Simulation summary

crystal & system & method & remark & conduction band minimum below the vacuum level [eV] \\
\hline
Cl2 I2 Mn1 Pb1 & 2D sheet, both in-plane lattice constants changed by +4.8% & revPBE & - & 3.83 \\
CsF & sheet & PBEsol & - & 0.71 \\
ZrNBr (zirconium nitride bromide) & 2D sheet & PBE & - & 4.66 \\
Cd1 Sn1 Te2 & 2D sheet & HSE06@PBE & doubtful & 3.83 \\
Al1 In1 O3 & 2D sheet, with the lattice vectors of GaAlO3 & HSEsol & doubtful & 7.66 \\
In3GaTe4 & sheet & LDA & - & 4.46 \\
Pt1 S2 Se2 Sn1 & 2D sheet & rSCAN & - & 4.89 \\
Ge2SSe & sheet, +1.2% biaxial strain in its plane & revTPSS & - & 3.36 \\
GeSe (germanium(II) selenide) & 2D sheet, both in-plane lattice constants changed by -1.5% & r2SCAN & - & 3.31 \\
ordered W0.5Mo0.5S2 & 2D sheet & PBEsol & - & 4.19 \\
Bi1 Sb1 Se1 Te2 & 2D sheet, ΔL/L0 = +4.5% along the in-plane direction orthogonal to a shortest lattice vector, other dimensions clamped & r2SCAN & - & 4.86 \\
Hf3S4Se2 & sheet, +1% uniaxial strain in its plane, at right angles to a shortest lattice vector, other dimensions held & PBE & - & 5.00 \\